Simulation summary

crystal	case	functional	remark	activation barrier (from the adsorbed state) [eV]	transition-state energy (relative to the separated reactants) [eV]
amorphous SiO2 with 4.1 OH per nm²	reaction PH2(tBu) → C4H10P* + H* (by P-H scission, with the H going to the surface's O, opening one of the surface's Si-O bonds; PH2(tBu) = (tert-butyl)phosphine), 1.45 nm² cell	ωB97M-V//r²SCAN+rVV10	r2SCAN+rVV10 missed its lab check on barriers; a lower path may exist; one patch of a glass that a learned potential made; the slab has a lower form	2.70	1.86